Simulation summary

formula	system	theory	remark	thermochemical threshold at 0 K [eV]
gas-phase dissociative electron attachment e⁻ + IrCp(CO)(NCMe) → Ir(CO)(NCMe)⁻ + Cp	NCMe: acetonitrile	B2GP-PLYP-D3(BJ)//ωB97X-D3(BJ)	not checked against measurements; a ground state's spin is unsure	2.49
gas-phase dissociative ionization e⁻ + Ti(NMe2)2(OH)2 → Ti(NMe2)2(OH)⁺ + OH + 2 e⁻	-	PBE0-D3(BJ)//ωB97X-D3(BJ)	not checked against measurements	10.68